{"formula": "hexagonal Mg3BO3F3", "sg": "P6_3/m, No. 176", "xc": "BSE on r²SCAN", "linear dichroism of the B K edge [Mb]": 27.40}